{"compound": "dissociative attachment process e + MnO2Cl → Cl + MnO2⁻ in the gas phase", "method": "ωB97M-V//ωB97X-D3(BJ)", "remark": "not checked against measurements; unsure, as CCSD(T) disagrees; a ground state's spin is unsure", "thermodynamic energy threshold E_thr at 0 K [eV]": 0.58}